r2SCAN gives WC-type ZrSe (P-6m2) a formation energy per atom of -1.55 eV atom⁻¹.
r2SCAN gives the (100) surface of Mo3Co3C (Fd-3m) an E_vac − EF of 3.89 eV.